Calculated properties

compound  symmetry  system  method  remark  result
cubic aluminium  Fm-3m  random distribution of Ru on the Al sublattice, 2.9 defects per 100 lattice sites, static lattice, directionally averaged  PBEsol + Kubo-Greenwood  -  residual resistivity 14.4 μΩ cm; residual resistivity per defect concentration 5.0 μΩ cm per % of sites
amorphous-phase Ti54Si36C10  -  static configuration from a melt quench  LDA + Kubo-Greenwood on PBEsol geometries  the same calculation in r2SCAN missed its lab check on glasses; some light atoms bonded to each other; a learned potential made the glass  residual resistivity 202 μΩ cm